DFT results

formula & symmetry & case & functional & result \\
\hline
WZrC2 & P-6m2 & - & DFT (PBEsol) & a-axis length 3.038 angstrom; cell length c 5.783 angstrom \\
β-RuP4 & P-1 & Si_P (site 5 of 6), 8.33% Si substitution & DFT-LDA & a-axis length 4.651 angstrom; cell length b 7.195 angstrom; cell length c 7.445 angstrom; average nearest-neighbor distance at the 4-coordinate dopant site 2.323 angstrom; per-atom volume change ΔV/V_0 0.653 % \\
AlGa2InP4 & Cm & - & DFT (PBE) & a-axis length 13.16 angstrom; cell length b 3.966 angstrom; cell length c 6.890 angstrom; crystallographic density D_x 3.797 g/cm³; ⟨d_NN⟩ 2.399 angstrom; conventional unit cell angle β 99.95 deg \\
WNbSe3Te & P3m1 & Sb_Se (site 3 of 3), 1-in-12 doping, with -1% equibiaxial strain parallel to (0001) & rev-vdW-DF2 & a-axis length 3.401 angstrom; cell length c 13.15 angstrom; average nearest-neighbor distance at the 3-coordinate dopant site 2.771 angstrom; per-atom volume change ΔV/V_0 -0.279 % \\
Li2BiAsO6 & R3 & P substituting for As, 1 in 4 & DFT (PBEsol) & a-axis length 5.158 angstrom; cell length c 14.09 angstrom; average nearest-neighbor distance at the 6-coordinate dopant site 1.740 angstrom; per-atom volume change ΔV/V_0 -1.565 % \\
zinc blende MnN & - & - & DFT (PBEsol) & a-axis length 4.206 angstrom \\
Bi4PO4Cl & C2/m & - & DFT (PBE) & a-axis length 12.60 angstrom; cell length b 3.880 angstrom; cell length c 8.140 angstrom; crystallographic density D_x 8.241 g/cm³; ⟨d_NN⟩ 2.399 angstrom; conventional unit cell angle β 102.0 deg \\
β-Si3N4 & - & O_N (site 2 of 2), sublattice concentration 1/24 & DFT (PBE) & a-axis length 7.634 angstrom; cell length c 2.964 angstrom; average nearest-neighbor distance at the 3-coordinate dopant site 1.817 angstrom; per-atom volume change ΔV/V_0 0.488 % \\
MgZnO2 & P3m1 & Li substituting for Mg (site 1 of 3), 1 in 9 & DFT (PBEsol) & a-axis length 3.250 angstrom; cell length c 15.43 angstrom; average nearest-neighbor distance at the 4-coordinate dopant site 1.984 angstrom; per-atom volume change ΔV/V_0 -0.798 % \\
AlCuNi & Imm2 & - & DFT (PBE) & a-axis length 2.747 angstrom; cell length b 3.302 angstrom; cell length c 8.066 angstrom; crystallographic density D_x 6.773 g/cm³; ⟨d_NN⟩ 2.511 angstrom; shortest interatomic distance 2.492 angstrom \\
hexagonal GeSb4Te7 & P-3m1 & Ti_Sb (site 2 of 2), sublattice concentration 1/12 & rev-vdW-DF2 & a-axis length 4.288 angstrom; cell length c 23.61 angstrom; average nearest-neighbor distance at the 6-coordinate dopant site 2.860 angstrom; per-atom volume change ΔV/V_0 -0.972 % \\
Co4YB & P6/mmm & Hf_Y (20-fold site), sublattice concentration 1/6 & DFT (PBEsol) & a-axis length 4.885 angstrom; cell length c 6.774 angstrom; average nearest-neighbor distance at the 20-coordinate dopant site 3.006 angstrom; per-atom volume change ΔV/V_0 -1.283 % \\